Simulation summary

ordered In0.2Ga0.4Al0.4As in Cm, no. 8, Sn_Al (site 1 of 2), substituted fraction x = 1/6 by DFT-PBEsol → calculated HOMO-LUMO energy gap ΔEHL 0.000 eV
epsilon-CoSi, B_i^×, 32-atom supercell by DFT-PBE → calculated HOMO-LUMO energy gap ΔEHL 0.000 eV
SeS2 in C2, no. 5, Li_i^×, 24-atom supercell by HSE06@PBE → calculated HOMO-LUMO energy gap ΔEHL 0.798 eV, M_tot per cell 1 μB, largest atomic spin magnetic moment 0.195 μB
4H-Ge in P6_3/mmc, no. 194 by DFT-HSE06 → calculated HOMO-LUMO energy gap ΔEHL 0.187 eV
Mn2BiSbO6 in R3, no. 146, Cu_i^×, 30-atom supercell by DFT-PBEsol → calculated HOMO-LUMO energy gap ΔEHL 0.000 eV
ordered In0.4Ga0.6Sb in P1, no. 1, V_Sb^× (site 2 of 5), 30-atom supercell by DFT-PBE → calculated HOMO-LUMO energy gap ΔEHL 0.000 eV
Al4GaInSb6 in P3m1, no. 156, In_Sb^× (site 1 of 6), 36-atom supercell by DFT-r2SCAN → calculated HOMO-LUMO energy gap ΔEHL 0.000 eV
HfTi3AlN3 in P-3m1, O substituting for N (site 1 of 4), 16.7% O by DFT (LDA) → calculated HOMO-LUMO energy gap ΔEHL 0.000 eV
GeSb2Te4 in R3m by DFT (LDA) → calculated HOMO-LUMO energy gap ΔEHL 0.185 eV
AlIn2As2Sb in P3m1, no. 156, -1.6% biaxial strain in the (0001) plane, indexed on the ordered cell by DFT-HSE06 → calculated HOMO-LUMO energy gap ΔEHL 0.198 eV
ordered Si0.5Ge0.5O2 in Pnc2, no. 30, vanadium-for-germanium substitution, substituted fraction x = 1/4 by DFT-HSE06 → calculated HOMO-LUMO energy gap ΔEHL 2.874 eV, M_tot per cell 1 μB, largest atomic spin magnetic moment 0.983 μB
PbF4 in I4/mmm, no. 139, V_F^× (1-fold site), 25-atom supercell by r2SCAN+rVV10 → calculated HOMO-LUMO energy gap ΔEHL 0.091 eV
Sn3Ti2S5Se5 in P3m1, no. 156, Sb_Sn (site 3 of 3), with 11.1% antimony by PBE+D3(BJ) → calculated HOMO-LUMO energy gap ΔEHL 0.000 eV
C in Fmmm, no. 69, P_C, substituted fraction x = 1/48 by optB88-vdW (remark: doubtful: the moment doesn't fit the electron count, so bands are partly filled on this k-mesh) → calculated HOMO-LUMO energy gap ΔEHL 0.000 eV
double perovskite CaSr2TeO6, N_O (site 3 of 3), with 8.33% nitrogen by HSE06@PBE → calculated HOMO-LUMO energy gap ΔEHL 1.877 eV, M_tot per cell 1 μB, largest atomic spin magnetic moment 0.272 μB
Mo3InSe3 in P63/m by HSE03 (remark: doubtful: the step to a band edge, which was taken from another method's bands, may not hold here) → calculated HOMO-LUMO energy gap ΔEHL 0.000 eV
BiSnSbSe4 in R3m, no. 160, Cl_Se (next to 3 Bi and 3 Sb), substituted fraction x = 1/16 by rev-vdW-DF2 → calculated HOMO-LUMO energy gap ΔEHL 0.000 eV
MoSnS4 in P-6m2, no. 187, P_S (next to 3 Mo), substituted fraction x = 1/16 by vdW-DF2 → calculated HOMO-LUMO energy gap ΔEHL 0.000 eV
ordered In0.5Ga0.5Se0.5Te0.5 in P-6m2, no. 187, I_Te, substituted fraction x = 1/8 by DFT (LDA) → calculated HOMO-LUMO energy gap ΔEHL 0.000 eV
SrHfCu10 in P6/mmm, neutral Cu vacancy (site 2 of 3), 36-atom cell by DFT-r2SCAN → calculated HOMO-LUMO energy gap ΔEHL 0.000 eV
ordered In0.25Ga0.75Se0.75S0.25 in P3m1, no. 156, Se_S^×, 32-atom supercell by PBE+D3(BJ) → calculated HOMO-LUMO energy gap ΔEHL 0.728 eV
Si-XII by WC → calculated HOMO-LUMO energy gap ΔEHL 0.000 eV
GeSb2S2Te2, nanosheet by DFT-PBE → calculated HOMO-LUMO energy gap ΔEHL 0.129 eV
ordered Li2S0.5Se0.5 in R-3m, no. 166, Bi_S, substituted fraction x = 1/4 by DFT-PBE → calculated HOMO-LUMO energy gap ΔEHL 0.000 eV